B19 VPt, +1.6% uniaxial strain along [010], other dimensions held | DFT-PBEsol | mean density of states in a window of roughly ±0.2 eV centred on EF 0.985 states/eV per atom | average Fermi velocity 3.094 10⁵ m/s | total energy per atom referenced to zero strain 5.872 meV atom⁻¹ | longitudinal stress in uniaxial tension (+) or compression (−) 8.262 GPa
Cu4ZrS4 [I-42m], +0.8% biaxial strain in the (110) plane | DFT-PBEsol | atomic volume 18.0 Å³/atom
Co3Ag2Cu3 [P3m1] | r2SCAN+rVV10 | ΔHf 0.20 eV/atom
MoVS2Se2 [P3m1], at 1 GPa | DFT (LDA) | net spin moment 0.08 μB per atom
LaCo2Si2 [I4/mmm], on the lattice of LaOs2Si2 | r2SCAN+rVV10 | net spin moment 0.33 μB per atom
XeF2 [I4/mmm], at 2 GPa | rVV10 | softest optical mode frequency at q = 0 (negative if unstable) 153.5 cm-1
RbLiHfF6 [P312] | DFT-r2SCAN (remark: doubtful) | orientationally averaged effective hole mass (harmonic average) 6.182 m_e
MgAg2SiSe4 [I-42m] | DFT-HSE06 (remark: without LO-TO splitting) | maximum zone-center phonon frequency (no LO-TO splitting) 421 cm-1